Calculated properties

Formula; Space group; Case; Theory; Remark; Result
Al2CuCr; P4/mmm; -; optB88-vdW; -; "density of states within about 0.4 eV of the Fermi level 0.581 states/eV per atom; spin polarisation near the Fermi level -2.06 %; largest spin moment on one atom 1.591 μB"
AgCl4; C2/m; -; r2SCAN+D3(BJ); -; density of states within about 0.4 eV of the Fermi level 0.427 states/eV per atom
Pd2Ge; P31m; Sn substituting for Pd (11-fold site), 1 in 18; HSE06 hybrid DFT; -; density of states within about 0.4 eV of the Fermi level 0.185 states/eV per atom
In2CuAgAu2; P-4m2; neutral H_i, 24-atom supercell; r2SCAN meta-GGA; -; density of states within about 0.4 eV of the Fermi level 0.349 states/eV per atom
ZnIr4Ca2P3; P-4m2; neutral V_P (5-fold site), 30-atom supercell; r2SCAN+D3(BJ); -; density of states within about 0.4 eV of the Fermi level 0.321 states/eV per atom
PbSn3Ni8Yb4; P4/mmm; -; r2SCAN meta-GGA; doubtful: the average over energy may be far from the value at the Fermi level itself, and can even change the other way; density of states within about 0.4 eV of the Fermi level 3.636 states/eV per atom
V3Te2; I4/mmm; P substituting for Te, 1 in 10; HSEsol; -; density of states within about 0.4 eV of the Fermi level 0.552 states/eV per atom
AuRu2Nb2; P4/mbm; neutral Nb_Au, 30-atom supercell; r2SCAN+SOC; -; density of states within about 0.4 eV of the Fermi level 0.685 states/eV per atom
MoHf2Si2; P4/mbm; -; r2SCAN+SOC; -; density of states within about 0.4 eV of the Fermi level 0.318 states/eV per atom
Al3PdNi2Zr3; P-62m; -; TM; -; density of states within about 0.4 eV of the Fermi level 0.554 states/eV per atom
In4Ir2Y3; P-6; -; DFT (PBEsol); -; "density of states within about 0.4 eV of the Fermi level 0.566 states/eV per atom; shear modulus (Hill average) 39.66 GPa; Young's modulus (Hill average) 104.6 GPa; elastic constant C11 148.7 GPa; elastic constant C12 58.37 GPa; elastic constant C13 85.90 GPa"
IrPd3Yb2; R-3m; -; optB88-vdW; -; density of states within about 0.4 eV of the Fermi level 0.509 states/eV per atom